Calculated properties

RbZn₂(BO₃)Cl₂ (space group #155) by r²SCAN shifted to the HSE06 gap → ordinary refractive index at 589 nm 1.56, real part of the refractive index for E ∥ c at 589 nm 1.57
CsHgBeF6 (space group C2) by r2SCAN → electron effective mass m_e* along the a direction 13 m_0, effective electron mass in the c direction 33 m_0
LaRh₆GeSb₃ (space group #187) by r2SCAN → ΔH_f -0.68 eV per atom
C10H8Br2N2Zn (space group P-1) by r²SCAN+rVV10 shifted to the HSE06 gap → refractive index extrapolated to infinite wavelength 1.85, electronic contribution to the dielectric constant 3.44, optical constant n at 589 nm 1.92, optical anisotropy Δn in the long-wavelength limit 0.373, 589 nm birefringence 0.449, V-number 16
Nb₂Ni₉Ga (space group #123) by r2SCAN → mean atoms-in-molecules (AIM) charge on Nb 1.27 e, mean atoms-in-molecules (AIM) charge on Ni -0.33 e, mean atoms-in-molecules (AIM) charge on Ga 0.38 e
MgCm₂VO₆ (space group #12) by HSE06 → theoretical smallest direct band-gap energy E_g,dir 2.66 eV, bandgap calculated with spin–orbit coupling (SOC) 2.65 eV
CdInO(AsO₄) (space group #15) by r2SCAN → EFG tensor eigenvalue V_zz for Cd -19.9 ×10²¹ V/m², Cd-site field-gradient asymmetry parameter 0.68, EFG tensor eigenvalue V_zz for In -22.7 ×10²¹ V/m², In-site field-gradient asymmetry parameter 0.12, modulus of the indium nuclear quadrupole coupling e²Qq/h 424 MHz, highest NQR transition frequency for In 70.6 MHz
Pd4Pt4Al (space group I4/mmm) by r2SCAN → worst-axis resistivity scaling figure of merit ρ_0 × λ 7.81 ×10⁻¹⁶ Ω m²